Task: estimate the r2SCAN+rVV10 result for PaLi₂Cl₆ (P3̄1c).
Answer: ΔHf -2.2 eV atom⁻¹

Task: estimate the r2SCAN result for Mo3Sn (P4/nmm).
Answer: ΔHf 0.1 eV atom⁻¹

Q: What does r2SCAN give for Pb2CuNb3O10 (I41/amd)?
A: The ΔHf is -2.3 eV atom⁻¹.

Q: What does r2SCAN+rVV10 give for GaLa₂O₂Cl (P4/nmm)?
A: The ΔHf is -2.9 eV atom⁻¹.

Q: What does HSE06 give for Al₂H₆B₃C₃P₅O₂₀ (Cc)?
A: The ΔHf is -2.0 eV atom⁻¹.

Task: estimate the r2SCAN+rVV10 result for CdInO₃H₂F (Cm).
Answer: ΔHf -1.6 eV atom⁻¹

Task: estimate the r2SCAN result for Zr₈KN₄Te₈ (R3̄m).
Answer: ΔHf -1.3 eV atom⁻¹

Task: estimate the r2SCAN result for Zr2NbN3 (I4/mmm).
Answer: ΔHf -1.7 eV atom⁻¹

Q: What does r2SCAN give for Ta₂Sc₇N₇ (R3m)?
A: The ΔHf is -1.8 eV atom⁻¹.

Task: estimate the r2SCAN result for Ti₁₈O₁₇N₁₃ (Amm2).
Answer: ΔHf -2.5 eV atom⁻¹

Q: What does r2SCAN+rVV10 give for FeLi₂O₄ (Fd3̄m)?
A: The ΔHf is -1.6 eV atom⁻¹.

Experimentally, Na2SO4 (Fddd) has a formation enthalpy of -2.0499 eV/atom (298 K).
Task: estimate the r2SCAN+rVV10 result for thenardite (sodium sulphate).
Answer: ΔHf -2.0 eV atom⁻¹